First-principles data

amorphous GaZnO_x (Ga/Zn = 1/1), O atom (bonded to 2 Ga and 1 Zn at 1.82 to 1.94 Å) (the lower in coupling of 2 such), quenched structure 7, no defects
functional: r²SCAN with semicore states
remark: such values missed their lab check; a learned potential made the glass
quadrupole coupling C_Q of ¹⁷O: 4.09 MHz

zinc-blende ZnS (F-43m), Ge on S's site, in the growth that favours it most, with chemical potentials relative to the elements of 0 eV for Ge and -1.97 eV for S
functional: r²SCAN with HSE06 band edges
remark: not checked against measurements
formation energy with Fermi level at valence band top (charge +1): 1.39 eV
formation energy with Fermi level at valence band top (charge 0): 2.59 eV
formation energy with Fermi level at valence band top (charge -2): 7.26 eV
formation energy with Fermi level in mid gap: 2.59 eV

bixbyite diindium trioxide, Os-for-In substitution, charge +1, spin 1, on the In site with 6 O at a mean 2.18 Å, about Ci symmetry
functional: PBEsol on HSE06 geometries
net spin on all the In atoms: 0.02 electrons
net spin on all the O atoms: 0.48 electrons
net spin on all the Os atoms: 1.50 electrons

ZrF3 + GeH3F abstraction channel of the gas-phase ZrF4 + GeH3 reaction
functional: ωB97X-D3(BJ)
activation entropy at 298 K and 1 bar (from separated reactants, doublet path): -135.1 J/(mol K)
zero-point contribution to the activation enthalpy (from separated reactants, doublet path): 8.1 kJ/mol

hydroxylated α-Al2O3(0001) (15.3 bridging OH/nm²), band of the bend of OH bonded to two Al (mixed with the bend of OH bonded to two Al and Mo; the 4th highest in wavenumber of 7 such; one mode per cell) at the reacting site before the step O-H* + (O)2MoF4* → (O)3MoF3* + HF (earlier: MoF6 binds at O-H and loses F as HF, then the grafted group loses F as HF to another O-H), 1.4 nm² supercell
functional: r²SCAN+rVV10
remark: such values missed their lab check in r2SCAN+rVV10
harmonic wavenumber: 837 cm-1

H abstraction step Mo((CH3)3CN)2Cl2* → Mo(CH3C(CH2)(CH3)N)((CH3)3CN)Cl2* + H* on molybdenum(110) at an Si precoverage of 11.4 nm⁻², 1.75 nm² surface supercell
functional: optB88-vdW//rev-vdW-DF2
remark: the same calculation in rev-vdW-DF2 missed its lab check on clean surfaces' barriers; the surface itself rearranges; an adsorbed state may be short-lived
activation barrier from the adsorbed reactant: 1.87 eV

WO3 in the amorphous state, reaction W-O + NH3 → W-NH2 + H-O of one molecule with one W-O bond, at one 1.69 Å bond picked as typical, with the attacked W bonded to 6 O, and the leaving O to 1 W, in the product
functional: r²SCAN+rVV10
remark: a learned potential made the glass; its cells are open ones, with large voids; the attacked bond doesn't fully break
distance from the attacked W to the leaving O: 1.87 Å
distance from the attacked W to the molecule's N: 1.94 Å
distance from the molecule's N to the transferred H: 2.36 Å
distance from the leaving O to the transferred H: 0.98 Å

amorphous In-Ga-Zn oxide (In:Ga:Zn = 5:1:6), In atom (neighbours O at 2.13, 2.13, 2.14, 2.15 and 2.22 Å; nearest metal Ga at 3.10 Å; 2.49 Å from the defect) at an O vacancy with one H 4.0 Å away (charge 0; as H on metal; the missing O was bonded to 4 Zn; the metals nearest to the vacant site are Zn at 1.7 Å, Zn at 1.9 Å, Zn at 2.0 Å, In at 2.5 Å and Zn at 3.2 Å)
functional: HSE06 on r²SCAN geometries
remark: not checked against measurements; a learned potential made the glass; it may ionize in a larger cell; this method's Ga and In couplings were 30 to 70% too small in two measured radicals; the isotropic part lacks core polarization; this form is never the stable one in HSE06
isotropic ¹¹⁵In hyperfine coupling: 148 MHz
principal ¹¹⁵In hyperfine value (smallest in size): 143 MHz
principal ¹¹⁵In hyperfine value (middle in size): 143 MHz
principal ¹¹⁵In hyperfine value (largest in size): 160 MHz

HfZrO4 (hafnium zirconate) (Pc, #7), Sr-Ta pair (Sr_Hf–Ta_Hf), polar orthorhombic phase, Hf and Zr in alternate (001) planes, charge -2, spin 1/2, about C1 symmetry, nucleus: O with 1 Ta at 2.04 Å, 1 Zr at 2.13 Å and 1 Hf at 2.14 Å, 2.04 Å from the atom with the most spin
functional: HSE06
isotropic ¹⁷O hyperfine coupling a: 3.92 MHz
axial ¹⁷O hyperfine coupling b (A∥ = a + 2b): -3.82 MHz
quadrupole coupling eQVzz/h of ¹⁷O: 2.55 MHz
field-gradient asymmetry η: 0.26
net spin on the atom (in its Voronoi cell): 0.042 electrons
net s spin on the atom (in its PAW sphere): -0.001 electrons

amorphous GaZnO_x (Ga/Zn = 5/1), Ga atom (with a share of the trapped electrons; neighbours O at 1.85, 1.89 and 1.94 Å; nearest metal Ga at 2.42 Å; 1.59 Å from the defect) at an O vacancy holding one H (charge -1; as H on metal; the missing O was bonded to 2 Ga and 1 Zn; nearest metals Ga at 1.6 Å, Ga at 1.6 Å, Zn at 2.3 Å, Ga at 2.9 Å and Ga at 3.1 Å)
functional: HSE06 ΔSCF on r²SCAN geometries
remark: not checked against measurements; a learned potential made the glass; metals trap two of the electrons; without the cell's charged background, about 0.2 eV higher per unit of positive charge
core-level Ga 2p binding-energy shift (relative to its element's mean in the defect-free film): -0.39 eV

Si-doped polar orthorhombic Hf0.75Zr0.25O2 (Pca2₁) with Si on 3.12% of cation sites, cell relaxed to zero stress, single Hf23Zr8SiO64 SQS, lowest-energy polarization inversion path found with no imposed uniformity, 32 f.u.
functional: r²SCAN+rVV10
remark: not checked against measurements
switching barrier: 20.9 meV per formula unit

amorphous InGaO_x (In/Ga = 1/5), O atom (bonded to 3 Ga; 2.92 Å from the defect) at an O vacancy (charge 0; the missing O was bonded to 1 In and 2 Ga; nearest metals Ga at 1.3 Å, Ga at 1.8 Å, In at 2.4 Å, Ga at 3.3 Å and Ga at 3.6 Å)
functional: r2SCAN
remark: not checked against measurements; a learned potential made the glass; with the core hole its sign may differ
initial-state O 1s binding-energy shift (relative to its element's mean in the defect-free film): 0.09 eV
initial-state O 1s binding-energy shift (relative to the same atom without the defect): -0.20 eV

Si3H8* → SiH3SiHSiH3* + H* on Br-precovered, Si-terminated NbSi2(10-12) (6.5 Br/nm²), 1.53 nm² surface supercell
functional: RPBE//rev-vdW-DF2
remark: the surface itself rearranges; the layer rearranges into a higher form than its reference, and a lower one may exist; an adsorbed state may be short-lived; the barrier may be far too high, as the top wasn't joined to the reactant; getting through the layer probably has a higher barrier; no saddle, as the path falls straight to the products
energy of the proposed path's top above the separately adsorbed products: 1.06 eV

amorphous indium gallium zinc oxide with an atomic ratio of In:Ga:Zn = 1:4:1, O atom (bonded to 3 Ga; 2.85 Å from the defect) (the higher in coupling of 2 such) at an O vacancy holding one H (charge +1; as H on metal; the missing O was bonded to 3 Ga; nearest metals Ga at 1.7 Å, Ga at 1.9 Å, Ga at 2.4 Å, Ga at 3.6 Å and Ga at 3.8 Å)
functional: r2SCAN
remark: such values missed their lab check; a learned potential made the glass
quadrupole coupling C_Q of ¹⁷O: 6.06 MHz
field-gradient asymmetry η: 0.59

H⁺ release from aqueous [Sn(C6H5O2)(H2O)2]⁺ to form dissolved [Sn(C6H4O2)(H2O)2], ligand, in any protonation state: catecholate
functional: ωB97M-V/SMD//B3LYP-D4 with 12 explicit outer waters plus a DLPNO-CCSD(T) correction found without them
remark: the same calculation in ωB97M-V/SMD missed its lab check; the method's mean absolute error on like measurements is 1.9 log units
pKa at 25 °C: 1.2

amorphous GaZnO_x (Ga/Zn = 2/1), H atom (of a hydroxyl; nearest O at 0.980 and 1.97 Å; its O has Ga at 1.88 Å (which has 4 O), Zn at 2.02 Å (4 O)) at interstitial H (charge +1; as a hydroxyl; nearest metals Ga at 2.4 Å, Zn at 2.4 Å, Ga at 2.6 Å, Ga at 3.1 Å and Ga at 3.3 Å)
functional: HSE06 on r²SCAN geometries
remark: such values missed their lab check, which had only other elements; a learned potential made the glass
quadrupole coupling C_Q of ²H: 0.251 MHz
field-gradient asymmetry η: 0.04

regular O atom near the a-SiO2/a-InGaZnO4 interface (model 2), 2.9 Å into the amorphous SiO2 from interface 1, total charge +1, reaction: O-H → H on another O, sought towards the channel's middle
functional: r2SCAN
remark: one path at one site in one model; only one step of a longer route, starting from an intermediate; not checked against measurements
forward barrier: 0.78 eV
reverse barrier: 1.97 eV
reaction energy (final less initial state): -1.19 eV

amorphous indium gallium zinc oxide with an atomic ratio of In:Ga:Zn = 3:1:1, Ga atom (bonded to 4 O; 3.89 Å from the defect) at an O vacancy (charge +2; the missing O was bonded to 2 In and 1 Ga; nearest metals Ga at 2.1 Å, In at 2.2 Å, In at 2.3 Å, In at 3.1 Å and Zn at 3.4 Å)
functional: LAK on r²SCAN geometries
remark: such values missed their lab check; a learned potential made the glass
quadrupole coupling C_Q of ⁷¹Ga: -16.5 MHz

amorphous indium gallium zinc oxide with an atomic ratio of In:Ga:Zn = 2:3:1, Zn atom (bonded to 5 O; to 4 O without the defect; 2.58 Å from the defect) at an O vacancy (charge +2; the missing O was bonded to 2 In, 1 Ga and 1 Zn; nearest metals In at 2.1 Å, Ga at 2.2 Å, In at 2.3 Å, Zn at 2.6 Å and In at 3.2 Å)
functional: HSE06 on r²SCAN geometries
remark: such values missed their lab check; a learned potential made the glass
quadrupole coupling C_Q of ⁶⁷Zn: 14.4 MHz

cubic C (carbon) (Fd-3m, #227), substitutional Ag, charge 0, spin 3/2, about Td symmetry, nucleus: C with 4 C at 1.52 to 1.55 Å, 3.93 Å from the atom with the most spin, mean of 12 alike
functional: DD-PBE0 on HSE06 geometries
isotropic ¹³C hyperfine coupling a: 11.4 MHz
axial ¹³C hyperfine coupling b (A∥ = a + 2b): 1.47 MHz
net spin on the atom (in its Voronoi cell): 0.033 electrons

SrF2(111), reaction Sr* + TMEDA(g) → Sr(TMEDA)* (TMEDA = tetramethylethylenediamine) at a top Sr atom (originally bonded to 7 F), 1.29 nm² cell
functional: rev-vdW-DF2//r²SCAN+rVV10
remark: not checked against measurements
reaction energy of the ligand's uptake: -0.82 eV

amorphous InGaZnO4 with 6.9 OH per nm², band of the O-H stretch of weakly hydrogen-bonded OH bonded to Ga and In (one mode per cell) at the reacting site after the step O-H* + O-SiMe2(NMe2)* → (O)2SiMe2* + HNMe2 (earlier: SiMe2(NMe2)2 binds at O-H and loses NMe2 as HNMe2), 1.2 nm² cell
functional: r²SCAN+rVV10
remark: one small patch, and a learned potential made the glass; the product may have lower forms
mean length of the stretching bonds: 0.968 Å
Cartesian force constant between the bond's two atoms (along the bond): 46.7 eV/Å²
hydrogen-bond length from H to C: 2.50 Å

Ta2N (P-31m), Fe migration by the vacancy mechanism, on Ta's site, paired with a vacancy of Ta, rich limits set by the pure elements or spontaneous vacancies, ignoring other compounds
functional: PBEsol on r²SCAN geometries
remark: the same calculation in r2SCAN missed its lab check; diffusion in real samples may be far faster
activation energy of diffusion with equilibrium vacancies (Ta-rich): 5.53 eV
activation energy of diffusion with equilibrium vacancies (N-rich): 3.95 eV

saturated AlN(10-10) with one Al–NH2 bond per topmost Al and one N–H bond per topmost N, band of the bend of NH bonded to three Al (the 4th highest in wavenumber of 4 such; 2 modes per cell) at the reacting site before the step N-H* + N-Hf(NH2)3* → (N)2Hf(NH2)2* + NH3 (earlier: HfCl4 binds at N-H and loses Cl as HCl, then NH3 replaces the grafted group's Cl with NH2, releasing HCl (three times)), 0.9 nm² supercell
functional: r²SCAN+rVV10
share of the named motion in the band: 72 %